First-principles data

* SbTbZr (I4/mmm): r²SCAN+rVV10 mean Bader basin volume V$_{Bader}$ of Tb 19.9 Å3, mean Bader basin volume V$_{Bader}$ of Zr 20.2 Å3, mean Bader basin volume V$_{Bader}$ of Sb 35.3 Å3
* AlMg$_{3}$Sr (P2$_{1}$/m): r2SCAN mean Bader basin volume V$_{Bader}$ of Sr 24.3 Å3, mean Bader basin volume V$_{Bader}$ of Mg 19.1 Å3, mean Bader basin volume V$_{Bader}$ of Al 55.0 Å3
* ordered K$_{0.5}$Li$_{0.5}$F (P4/nmm): r2SCAN mean Bader basin volume V$_{Bader}$ of K 18.3 Å3, mean Bader basin volume V$_{Bader}$ of Li 2.8 Å3, mean Bader basin volume V$_{Bader}$ of F 15.6 Å3
* neighborite (sodium magnesium fluoride): r2SCAN mean Bader basin volume V$_{Bader}$ of Na 8.0 Å3, mean Bader basin volume V$_{Bader}$ of Mg 4.4 Å3, mean Bader basin volume V$_{Bader}$ of F 14.4 Å3
* Mg2Au3Al (Cmmm): r2SCAN mean Bader basin volume V$_{Bader}$ of Mg 5.7 Å3, mean Bader basin volume V$_{Bader}$ of Au 27.8 Å3, mean Bader basin volume V$_{Bader}$ of Al 7.3 Å3
* MnRhV$_{2}$ (P4/mmm): r2SCAN mean Bader basin volume V$_{Bader}$ of V 10.7 Å3, mean Bader basin volume V$_{Bader}$ of Mn 14.3 Å3, mean Bader basin volume V$_{Bader}$ of Rh 18.4 Å3
* Bi$_{2}$O$_{12}$Sm$_{2}$Ti$_{3}$ (I4/mmm): r2SCAN mean Bader basin volume V$_{Bader}$ of Sm 15.0 Å3, mean Bader basin volume V$_{Bader}$ of Bi 18.6 Å3, mean Bader basin volume V$_{Bader}$ of Ti 6.7 Å3, mean Bader basin volume V$_{Bader}$ of O 12.3 Å3
* Nb3VMn2 (P4/mmm): r2SCAN mean Bader basin volume V$_{Bader}$ of Nb 15.5 Å3, mean Bader basin volume V$_{Bader}$ of V 12.8 Å3, mean Bader basin volume V$_{Bader}$ of Mn 14.5 Å3
* Mg$_{3}$PtSc$_{3}$Si$_{2}$ (P-62m): r2SCAN mean Bader basin volume V$_{Bader}$ of Sc 12.5 Å3, mean Bader basin volume V$_{Bader}$ of Mg 6.1 Å3, mean Bader basin volume V$_{Bader}$ of Pt 43.7 Å3, mean Bader basin volume V$_{Bader}$ of Si 35.2 Å3
* Sc5Sn2As (I4/mcm): r2SCAN mean Bader basin volume V$_{Bader}$ of Sc 14.5 Å3, mean Bader basin volume V$_{Bader}$ of Sn 34.3 Å3, mean Bader basin volume V$_{Bader}$ of As 35.0 Å3
* CaPd5In2 (Immm): r2SCAN mean Bader basin volume V$_{Bader}$ of Ca 12.6 Å3, mean Bader basin volume V$_{Bader}$ of Pd 20.3 Å3, mean Bader basin volume V$_{Bader}$ of In 18.9 Å3
* La$_{5}$Tl$_{3}$ (I4/mcm): r2SCAN mean Bader basin volume V$_{Bader}$ of La 28.5 Å3, mean Bader basin volume V$_{Bader}$ of Tl 41.2 Å3
* LaMg4Co (Pmma): r2SCAN mean Bader basin volume V$_{Bader}$ of La 28.6 Å3, mean Bader basin volume V$_{Bader}$ of Mg 14.3 Å3, mean Bader basin volume V$_{Bader}$ of Co 46.9 Å3
* AuGe$_{2}$La$_{5}$ (I4/mcm): r2SCAN mean Bader basin volume V$_{Bader}$ of La 25.8 Å3, mean Bader basin volume V$_{Bader}$ of Au 36.2 Å3, mean Bader basin volume V$_{Bader}$ of Ge 31.8 Å3
* Cu$_{5}$RhSc$_{6}$ (Cmmm): r2SCAN mean Bader basin volume V$_{Bader}$ of Sc 11.3 Å3, mean Bader basin volume V$_{Bader}$ of Rh 26.3 Å3, mean Bader basin volume V$_{Bader}$ of Cu 21.7 Å3
* L10 CuNi: r2SCAN mean Bader basin volume V$_{Bader}$ of Ni 11.0 Å3, mean Bader basin volume V$_{Bader}$ of Cu 10.8 Å3